According to r2SCAN, Sr5AuZn2 (space group I4/mcm) has a field gradient Vzz (Au) of -14.7 ×10²¹ V/m², a field gradient's asymmetry (Au) of 0.00, a quadrupole coupling size (Au) of 194 MHz and a highest NQR line (Au) of 97.0 MHz.